Q: What does DFT-HSE06 give for In3GaAl2AsSb5 (space group P1)?
A: The alloy formation enthalpy from the C2 parent compounds Ga4Al2AsSb5 and In4Al2AsSb5 is 0.917 meV per atom.